Computed values

| Crystal | Case | Theory | Remark | Core-level O 1s binding energy (from the vacuum level of the adsorbate-free surface, calibrated to one measured line) [eV] | Core-level O 1s binding-energy shift (relative to the substrate's own line) [eV] | Initial-state part of the O 1s shift (relative to the substrate's own line) [eV] | Final-state (screening) part of the O 1s shift (relative to the substrate's own line) [eV] |
|---|---|---|---|---|---|---|---|
| silanol-terminated SiO2 (α-cristobalite, (101) face) with 4.9 single ≡Si–OH sites per nm² | surface O atom (bonded to Si, and to Sc of the adsorbate; 0.4 Å below the adsorbate-free surface's top heavy atom) beside the adsorbed product of the step O-Sc(C5H5)2* + O3 → O-Sc(C5H5)(C5H5O3)* (earlier: ScCp3 binds at O-H and loses Cp as CpH), coverage 0.61 × 10¹⁴ cm⁻² | r²SCAN ΔSCF on r²SCAN+rVV10 geometries | its lab check passed, but had no case like this; the product may have lower forms | 536.01 | -1.96 | -1.23 | -0.73 |
| surface-hydroxylated m-HfO2(-111) (2.3 OH_t and 2.3 OH_br per nm²) | surface O atom (bonded to Hf, and to W of the adsorbate; accepting an H bond from O; level with the adsorbate-free surface's top heavy atom) beside the adsorbed product of the step O-H* + W(NtBu)2(NMe2)2 → O-W(NtBu)2(NMe2)* + HNMe2, coverage 0.76 × 10¹⁴ cm⁻² | r²SCAN ΔSCF on r²SCAN+rVV10 geometries | its lab check passed, but had no case like this; the product may have lower forms | 535.32 | 0.11 | 0.30 | -0.19 |